First-principles data

ordered K2Se0.25S0.75 (Pm-3m) was studied in PBEsol, where its crystal density equals 2.017 g/cm^3, its average nearest-neighbour interatomic distance equals 3.186 angstrom, its length of lattice vector a equals 7.379 angstrom, its mean nearest-neighbour (NN) distance of sulfur for a coordination number of 8 equals 3.181 angstrom and its mean nearest-neighbour (NN) distance of selenium for a coordination number of 8 equals 3.239 angstrom.